Within r²SCAN ΔSCF on r²SCAN+rVV10 geometries, a surface Pt atom (bonded to 9 Pt, and to Zn of the adsorbate; level with the adsorbate-free surface's top heavy atom; one of 3 alike) beside the adsorbed product of the step ZnEt2 → ZnEt* + Et* on clean Pt(111) surface (surface concentration Γ = 0.94 nm⁻²) (remark: its lab check passed, but had no case like this; the program warned about the relaxation's electronic state; the product may have lower forms) is found to have a core-level Pt 4f7/2 binding energy (from the Fermi level, calibrated to one measured line) of 70.89 eV, a core-level Pt 4f7/2 binding-energy shift (relative to the substrate's own line) of -0.17 eV, an initial-state part of the Pt 4f7/2 shift (relative to the substrate's own line) of -0.39 eV and a final-state (screening) part of the Pt 4f7/2 shift (relative to the substrate's own line) of 0.22 eV.